| compound | system | method | remark | result |
|---|---|---|---|---|
| ZrO2(-111) (monoclinic, hydroxylated, bridging OH at 4.5 nm⁻²) | surface Zr atom (bonded to 6 O, and to O of the adsorbate; 1.6 Å below the adsorbate-free surface's top heavy atom) beside reacted MeSO3H (split into CH3O3S (on Zr) and H (on O)), adsorbed at a surface density of 0.75 × 10¹⁴ per cm² | HSE06 ΔSCF on r2SCAN+rVV10 geometries | its lab check passed, but had no case like this; other products may be lower; less sure for a transition metal in a compound | core-level Zr 3d5/2 binding-energy shift (relative to the substrate's own line) -0.25 eV |
| bare Mo(110) slab | Zr atom (bonded to 4 N) of intact adsorbed Zr(NMe2)4, adsorbed at a surface density of 0.89 × 10¹⁴ per cm² | RPBE ΔSCF on r2SCAN+rVV10 geometries | not checked against measurements; less sure for a transition metal in a compound | core-level Zr 3d5/2 binding-energy shift (relative to Zr bonded to 4 N in gaseous Zr(NMe2)4, after adding the adsorbate-free surface's work function) -0.86 eV |
| (0001) face of hexagonal-phase La2O3 after hydroxylation, with OH at an areal density of 10.0 nm⁻² | Zr atom (in C9H17N2Zr; bonded to 2 N and 5 C, and to 2 O of the surface) of the adsorbed product of the step O-H* + ZrCp(NMe2)3 → O-Zr(C5H5)(NMe2)2* + HNMe2, adsorbed at a surface density of 0.83 × 10¹⁴ per cm² | r2SCAN ΔSCF on r2SCAN+rVV10 geometries | not checked against measurements; one of several forms of this termination; the surface is metastable, as it has a lower form; the product may have lower forms; a little less sure, as it converged slowly; less sure for a transition metal in a compound | core-level Zr 3d5/2 binding-energy shift (relative to Zr bonded to 3 N and 5 C in gaseous ZrCp(NMe2)3) -0.97 eV; final-state (screening) part of the Zr 3d5/2 shift (relative to Zr bonded to 3 N and 5 C in gaseous ZrCp(NMe2)3) -0.73 eV |
| gaseous tetrakis(diethylamido)zirconium (Zr(NEt2)4) | Zr atom (bonded to 4 N), free molecule | RPBE ΔSCF on r2SCAN+rVV10 geometries | its lab check passed, but lacked some of these elements; less sure for a transition metal in a compound | core-level Zr 3d5/2 binding-energy shift (relative to Zr bonded to 4 Cl in gaseous ZrCl4) -4.11 eV |
| (0001)-oriented α-Al2O3 with its surface hydroxylated to 15.3 bridging OH per nm² | Zr atom (in C9H17N2Zr; bonded to 2 N and 5 C, and to 3 O of the surface) of the adsorbed product of the step O-H* + ZrCp(NMe2)3 → O-Zr(C5H5)(NMe2)2* + HNMe2, adsorbed at a surface density of 0.73 × 10¹⁴ per cm² | HSE06 ΔSCF on r2SCAN+rVV10 geometries | not checked against measurements; the product may have lower forms; less sure for a transition metal in a compound | core-level Zr 3d5/2 binding-energy shift (relative to Zr bonded to 3 N and 5 C in gaseous ZrCp(NMe2)3) -0.31 eV |
| bare amorphous InGaZnO4 substrate | Zr atom (bonded to 4 N, and to 2 O of the surface) of intact adsorbed Zr(NMe2)4, adsorbed at a surface density of 0.86 × 10¹⁴ per cm² | r2SCAN ΔSCF on r2SCAN+rVV10 geometries | not checked against measurements; one small patch, and a learned potential made the glass; partly dissociated, with a bond stretched by over 18%; less sure for a transition metal in a compound | core-level Zr 3d5/2 binding-energy shift (relative to Zr bonded to 4 N in gaseous Zr(NMe2)4) 2.20 eV; initial-state part of the Zr 3d5/2 shift (relative to Zr bonded to 4 N in gaseous Zr(NMe2)4) 3.13 eV; final-state (screening) part of the Zr 3d5/2 shift (relative to Zr bonded to 4 N in gaseous Zr(NMe2)4) -0.93 eV |
| OH-terminated m-HfO2(-111) (terminal OH: 2.3 nm⁻², bridging OH: 2.3 nm⁻²) | Zr atom (in C6H18N3Zr; bonded to 3 N, and to 2 O of the surface) of the adsorbed product of the step O-H* + Zr(NMe2)4 → O-Zr(NMe2)3* + HNMe2, adsorbed at a surface density of 0.76 × 10¹⁴ per cm² | HSE06 ΔSCF on r2SCAN+rVV10 geometries | not checked against measurements; the product may have lower forms; less sure for a transition metal in a compound | core-level Zr 3d5/2 binding-energy shift (relative to Zr bonded to 4 N in gaseous Zr(NMe2)4) 0.54 eV |
| (101) surface of α-cristobalite SiO2 with a single-silanol density of 4.9 nm⁻² | Zr atom (in C12H34N4Zr; bonded to 4 N, and to O of the surface) of reacted Zr(NEtMe)4 (turned into C12H34N4Zr (with H2 from the slab, on O)), adsorbed at a surface density of 0.61 × 10¹⁴ per cm² | PBEsol ΔSCF on r2SCAN+rVV10 geometries | not checked against measurements; other products may be lower; less sure for a transition metal in a compound | core-level Zr 3d5/2 binding-energy shift (relative to Zr bonded to 4 N in gaseous Zr(NEtMe)4) 1.68 eV |
| gaseous tetraethoxozirconium (Zr(OEt)4) | Zr atom (bonded to 4 O), isolated molecule | HSE06 ΔSCF on r2SCAN+rVV10 geometries | its lab check passed, but lacked some of these elements; less sure for a transition metal in a compound | core-level Zr 3d5/2 binding-energy shift (relative to Zr bonded to 4 Cl in gaseous ZrCl4) -2.57 eV |
| Si0.5Ge0.5(100)-(2×1), with one H on each dimer atom | Zr atom (in C6H18N3Zr; bonded to 3 N, and to Si of the surface) of the adsorbed product of the step Si-H* + Zr(NMe2)4 → Si-Zr(NMe2)3* + HNMe2, coverage 0.82 per nm² | HSE06 ΔSCF on r2SCAN+rVV10 geometries | not checked against measurements; one random arrangement of the alloy; the product may have lower forms; less sure for a transition metal in a compound | core-level Zr 3d5/2 binding-energy shift (relative to Zr bonded to 4 N in gaseous Zr(NMe2)4) -0.24 eV |
| bare Rh(111) slab | Zr atom (bonded to 4 Cl, and to 4 Rh of the surface) of intact adsorbed ZrCl4, adsorbed at a surface density of 1.01 × 10¹⁴ per cm² | PBEsol ΔSCF on r2SCAN+rVV10 geometries | not checked against measurements; less sure for a transition metal in a compound | core-level Zr 3d5/2 binding-energy shift (relative to Zr bonded to 4 Cl in gaseous ZrCl4, after adding the adsorbate-free surface's work function) -3.56 eV |
| Ir(111), with a quarter layer of O in fcc hollows (2×2) | Zr atom (bonded to 3 N and 5 C, and to O of the surface) of intact adsorbed ZrCp(NMe2)3, coverage 0.98 per nm² | PBEsol ΔSCF on r2SCAN+rVV10 geometries | not checked against measurements; less sure for a transition metal in a compound | core-level Zr 3d5/2 binding-energy shift (relative to Zr bonded to 3 N and 5 C in gaseous ZrCp(NMe2)3, after adding the adsorbate-free surface's work function) 0.69 eV |